First-principles data

Compound  Case  Method  Remark  Infrared intensity per cell for polarization perpendicular to the surface [km/mol]
hydroxylated α-cristobalite SiO2(101) (single silanols, 4.9 OH/nm²)  band of the O-H stretch of OH bonded to Si (one mode per cell) at the reacting site after the step Sn-O-H* + HfCl4 → Sn-O-HfCl3* + HCl (earlier: SnCl4 binds at O-H and loses Cl as HCl, then H2O replaces the grafted group's Cl with OH, releasing HCl (three times)), 1.6 nm² cell  DFT-PBEsol  not checked against measurements; the product may have lower forms  0.9